* Zr6AuGa in Pm-3, neutral He_i center, 32-atom host supercell: r²SCAN+D3(BJ)-ATM density of states within about 0.4 eV of the Fermi level 0.790 states/eV per atom
* Ta3Bi2S6 in P6_3/mcm, neutral He_i center, 44-atom host supercell: DFT (r2SCAN) density of states within about 0.4 eV of the Fermi level 0.355 states/eV per atom
* ScRhGe in P-62m: DFT-PBEsol density of states within about 0.4 eV of the Fermi level 0.448 states/eV per atom
* TaCo2Cu in P4/mmm, Sc_Ta center, 1 out of 8: hybrid DFT (HSE06) (remark: doubtful: the average over energy may be far from the value at the Fermi level itself, and can even change the other way) density of states within about 0.4 eV of the Fermi level 0.226 states/eV per atom
* Fe3PtN in Pm-3m, C_N center, 12.5% C-doped: DFT (r2SCAN) density of states within about 0.4 eV of the Fermi level 0.683 states/eV per atom, spin polarisation near the Fermi level -73.41 %, net spin moment of the cell 70.75 μB, largest spin moment on one atom 2.800 μB
* V5Co in Cmmm, neutral Va_V center (next to 4 Co and 4 V), 36-atom host supercell: DFT (r2SCAN) density of states within about 0.4 eV of the Fermi level 1.112 states/eV per atom
* Ag3AsO4 in P-43n, Mn_Ag center, 1 out of 12: hybrid DFT (HSE06) density of states within about 0.4 eV of the Fermi level 0.048 states/eV per atom, spin polarisation near the Fermi level -0.61 %, net spin moment of the cell 4.999 μB, largest spin moment on one atom 4.322 μB
* TiCr2 in Fd-3m, Y_Ti center, 1 out of 8: DFT-PBEsol density of states within about 0.4 eV of the Fermi level 0.795 states/eV per atom
* Ni2InO4 in I4_1/amd, H_O center, 1 out of 16: DFT-PBEsol density of states within about 0.4 eV of the Fermi level 0.434 states/eV per atom, spin polarisation near the Fermi level 51.86 %, net spin moment of the cell 12.86 μB, largest spin moment on one atom 1.319 μB
* NiCo2S4 in I4_1/amd, Sb_Ni center, 1 out of 4: DFT (r2SCAN) density of states within about 0.4 eV of the Fermi level 0.428 states/eV per atom
* In3Te4 in R-3m, Co substituting for In (site 1 of 2), 1 in 12: DFT (r2SCAN) density of states within about 0.4 eV of the Fermi level 0.293 states/eV per atom
* ZrPt6Ag in P4/mmm, Zn_Pt center (next to 4 Ag and 8 Pt), 4.17% Zn-doped: hybrid DFT (HSE06) density of states within about 0.4 eV of the Fermi level 0.544 states/eV per atom
* PdSn4 in Ccce: DFT (r2SCAN) density of states within about 0.4 eV of the Fermi level 0.370 states/eV per atom
* Ir3PtGe4 in Pm, Ru_Ir center (site 1 of 3), 1 out of 12: rev-vdW-DF2 density of states within about 0.4 eV of the Fermi level 0.406 states/eV per atom
* Y2Co5Ni5 in Pmmm: optB88-vdW density of states within about 0.4 eV of the Fermi level 1.311 states/eV per atom, spin polarisation near the Fermi level -54.17 %, largest spin moment on one atom 1.422 μB
* AuAl7 in Fm-3m, Zn_Al center (next to 12 Al), 1 out of 56: r²SCAN+rVV10 (remark: doubtful) density of states within about 0.4 eV of the Fermi level 0.346 states/eV per atom